Simulation summary

| compound | space group | method | ΔHf [eV/atom] |
|---|---|---|---|
| GaInNAs | Pmn21 | LDA | -0.2 |